Computed values

monoclinic Ag8Au2Sn (C2/m) by r²SCAN -> cell volume per atom 18 Å3/atom